{"formula": "(10-11) CaMn(BO3)2 surface", "sg": "R-3", "case": "outermost layer O, subsurface a half-occupied layer of Ca and B", "xc": "r²SCAN+U", "moment within spheres of topmost atoms (Mn) [μB]": 2.65}
{"formula": "(1 1 0) LaCr2Al20 surface", "sg": "Fd-3m", "case": "outermost layer a half-occupied layer of CrAl, subsurface 2 Al", "xc": "r2SCAN meta-GGA", "moment within spheres of topmost atoms (Cr) [μB]": 3.40}
{"formula": "(0 1 0) Cr2ZrTaO8 surface", "sg": "Cmmm", "case": "outermost layer 2 O, subsurface Cr2ZrTaO4", "xc": "r2SCAN meta-GGA", "moment within spheres of topmost atoms (Cr) [μB]": 2.12}
{"formula": "(0 0 1) MnGa2Se4 surface", "sg": "P-42m", "case": "outermost layer a half-occupied layer of Mn, subsurface 2 Se", "xc": "r²SCAN+rVV10", "moment within spheres of topmost atoms (Mn) [μB]": 4.10}
{"formula": "(2 1 1) SmCrB4 surface", "sg": "Pbam", "case": "outermost layer 2 B, subsurface SmCrB2", "xc": "r2SCAN meta-GGA", "remark": "4f moments left out", "moment within spheres of topmost atoms (Cr) [μB]": 2.41}
{"formula": "(0 1 0) Sc5TiZn6 surface", "sg": "Cmmm", "case": "outermost layer Sc2Zn2, subsurface ScTiZn2", "xc": "r2SCAN meta-GGA", "moment within spheres of topmost atoms (Ti) [μB]": 1.17}
{"formula": "(2 1 0) TaCrP surface", "sg": "Pnma", "case": "outermost layer P, subsurface Ta", "xc": "r2SCAN meta-GGA", "moment within spheres of topmost atoms (Cr) [μB]": 2.50}
{"formula": "(2 0 1) Mg3VO4 surface", "sg": "Cmmm", "case": "outermost layer Mg3VO4, subsurface Mg3VO4", "xc": "r²SCAN+U", "moment within spheres of topmost atoms (V) [μB]": 2.22}
{"formula": "(1 0 0) CoPd3 surface", "sg": "P4/mmm", "case": "outermost layer a half-occupied layer of Pd, subsurface CoPd", "xc": "r2SCAN meta-GGA", "moment within spheres of topmost atoms (Pd) [μB]": 0.33, "moment within spheres of topmost atoms (Co) [μB]": 2.27}
{"formula": "SrCu3O4", "sg": "Cmmm", "case": "(120) surface, ending in SrCu3O4 over SrCu3O4", "xc": "r2SCAN meta-GGA", "moment within spheres of topmost atoms (Cu) [μB]": 0.49}
{"formula": "(2 0 1) Ce2Pd2Cd surface", "sg": "P4/mbm", "case": "outermost layer a half-occupied layer of Cd, subsurface Ce", "xc": "r2SCAN meta-GGA", "moment within spheres of topmost atoms (Ce) [μB]": 1.09}
{"formula": "(1 0 1) Ca2PtRhO6 surface", "sg": "C2/m", "case": "outermost layer 2 O, subsurface O", "xc": "r2SCAN meta-GGA", "moment within spheres of topmost atoms (Rh) [μB]": 0.21}
{"formula": "(1 0 0) UMoC2 surface", "sg": "Pnma", "case": "outermost layer UMo, subsurface C", "xc": "r2SCAN meta-GGA", "moment within spheres of topmost atoms (U) [μB]": 1.81}
{"formula": "(1 0 1) Sr3Ru2O7 surface", "sg": "I4/mmm", "case": "outermost layer a half-occupied layer of Sr, subsurface O, Sr and O", "xc": "r2SCAN meta-GGA", "moment within spheres of topmost atoms (Ru) [μB]": 1.77}
{"formula": "Fe5Ga", "sg": "Cmmm", "case": "(110) surface, ending in half a plane of Ga over Fe", "xc": "r2SCAN meta-GGA", "moment within spheres of topmost atoms (Fe) [μB]": 3.00}
{"formula": "CrThS3", "sg": "Pnma", "case": "(010) surface, ending in half a plane of Cr over S", "xc": "r2SCAN meta-GGA", "moment within spheres of topmost atoms (Cr) [μB]": 3.27}
{"formula": "(1 1 0) NaEu(C2O4)(SO3)·3H2O surface", "sg": "P-1", "case": "outermost layer O (out of OH2), subsurface H, OS, O, 2 H (out of OH2) and H", "xc": "r²SCAN+rVV10", "moment within spheres of topmost atoms (Eu) [μB]": 6.24}
{"formula": "(10-10) Ba3YRu2O9 surface", "sg": "P63/mmc", "case": "outermost layer a half-occupied layer of Ba2Y2, subsurface O", "xc": "r2SCAN meta-GGA", "moment within spheres of topmost atoms (Ru) [μB]": 1.27}
{"formula": "(1 1 -1) monoclinic K2AgF4 surface", "case": "outermost layer KF, subsurface F, F, KF and 2 Ag", "xc": "r2SCAN meta-GGA", "moment within spheres of topmost atoms (Ag) [μB]": 0.55}
{"formula": "(1 0 0) GdIr2 surface", "sg": "Fd-3m", "case": "outermost layer a half-occupied layer of Ir, subsurface Gd", "xc": "r2SCAN meta-GGA", "moment within spheres of topmost atoms (Gd) [μB]": 7.09}
{"formula": "(0 1 0) SnMoF5 surface", "sg": "C2/c", "case": "outermost layer Sn, subsurface 2 F, F, 2 F and 2 Mo", "xc": "r²SCAN+U", "moment within spheres of topmost atoms (Mo) [μB]": 1.69}
{"formula": "AlB2-type MnB2", "sg": "P6/mmm", "case": "(0001) surface, ending in half a plane of Mn over 2 B", "xc": "r2SCAN meta-GGA", "moment within spheres of topmost atoms (Mn) [μB]": 3.28}
{"formula": "Cs3PuO4(OH)2·3H2O", "sg": "C2/c", "case": "(11-1) surface, ending in H over 2 Cs", "xc": "r2SCAN meta-GGA", "moment within spheres of topmost atoms (Pu) [μB]": 0.94}
{"formula": "(0 0 1) Gd2Ti4O11 surface", "sg": "C2/c", "case": "outermost layer 2 O, subsurface GdTiO", "xc": "r2SCAN meta-GGA", "moment within spheres of topmost atoms (Gd) [μB]": 6.82}
{"formula": "(0 1 1) orthorhombic Ba2YbCu3O7 surface", "case": "outermost layer a half-occupied layer of O, subsurface O and Cu", "xc": "r2SCAN meta-GGA", "moment within spheres of topmost atoms (Cu) [μB]": 0.47, "moment within spheres of topmost atoms (Yb) [μB]": 0.86}
{"formula": "(0001) Nb4VS8 surface", "sg": "P63/mmc", "case": "outermost layer a half-occupied layer of V, subsurface 4 S", "xc": "r2SCAN meta-GGA", "moment within spheres of topmost atoms (V) [μB]": 2.27}
{"formula": "(10-10) NiAs-type VP surface", "case": "outermost layer P, subsurface 2 V", "xc": "r2SCAN meta-GGA", "moment within spheres of topmost atoms (V) [μB]": 1.36}
{"formula": "(0 0 1) CeAu4Si2 surface", "sg": "Cmmm", "case": "outermost layer a half-occupied layer of CeAu2, subsurface Au2Si2", "xc": "r2SCAN meta-GGA", "moment within spheres of topmost atoms (Ce) [μB]": 1.04}
{"formula": "(1 0 -1) Sr2FeTaO6 surface", "sg": "P21/c", "case": "outermost layer 2 O, subsurface O", "xc": "r²SCAN+U", "moment within spheres of topmost atoms (Fe) [μB]": 3.66}
{"formula": "(11-20) La3MnGaS7 surface", "sg": "P63", "case": "outermost layer La, subsurface LaS2", "xc": "r2SCAN meta-GGA", "moment within spheres of topmost atoms (Mn) [μB]": 4.20}
{"formula": "(1 1 -1) C6H8MnO4 surface", "sg": "C2/c", "case": "outermost layer H, subsurface H and MnHO", "xc": "r²SCAN+rVV10", "moment within spheres of topmost atoms (Mn) [μB]": 4.02}
{"formula": "(0 1 0) MgMn2Se3 surface", "sg": "Immm", "case": "outermost layer MgMn2Se3, subsurface MgMn2Se3", "xc": "r2SCAN meta-GGA", "moment within spheres of topmost atoms (Mn) [μB]": 4.36}